Compound, Space group, System, Theory, Result, measured
chalcopyrite CuBSe2, -, at p = 12 GPa, r²SCAN, mean atomic volume 15.3 Å³ per atom, -
Sn2CoGd, Cmmm, using the GdCoGa2 cell parameters, optPBE-vdW, magnetic moment per atom 1.75 μ_B/atom, -
Pt3Fe3Mn2, R3m, -, MACE-MPA-0 (machine-learned potential), formation enthalpy -0.03 eV per atom, -
Al2Te3, I41md, +1.2% uniaxial strain parallel to [110], HSE, calculated minimum direct band gap 2.588 eV; strain energy 0.259 meV per atom; uniaxial tensile stress (negative in compression) 0.210 GPa, "unstrained Al2Te3 (hexagonal, P63mc): band gap = 2.2 eV"